GGA-PBEsol gives δ-AuSn [P63/mmc] (-0.5% uniaxial strain along [0001]) an electronic DOS in a window of about ±0.2 eV centered on the Fermi energy of 0.329 states/eV per atom, an average vF of 11.52 10⁵ m/s, a strain-induced change in total energy of 0.241 meV/atom and a longitudinal stress in uniaxial tension (+) or compression (−) of -0.730 GPa. WC predicts that CaAl₂Si₂ [P6₃/mmc] has an electronic DOS in a window of about ±0.2 eV centered on the Fermi energy of 0.190 states/eV per atom. AM05 gives SbSO [I4/mmm] (-2% uniaxial strain parallel to [110]) an electronic DOS in a window of about ±0.2 eV centered on the Fermi energy of 0.094 states/eV per atom, a strain-induced change in total energy of 3.945 meV/atom and a longitudinal stress in uniaxial tension (+) or compression (−) of -3.914 GPa. r²SCAN gives BaCuSn [Imm2] (using the BaAgSn cell parameters) an electronic DOS in a window of about ±0.2 eV centered on the Fermi energy of 0.220 states/eV per atom, a direction-averaged ωp of 1.599 eV and an orientationally averaged ρλ figure of merit of 87.04 10⁻¹⁶ Ω m².